First-principles data

Within r²SCAN, Zr<sub>3</sub>Ge in P4<sub>2</sub>/n, tetragonal (face: (1 1 0)) is found to have a {110} Wulff area fraction of 19 %.